Computed values

monoclinic Be2CoF6 [No. 15] was studied in r²SCAN+U, where its Co NQCC (absolute value) equals 88.5 MHz and its max. NQR freq. (Co) equals 18.3 MHz.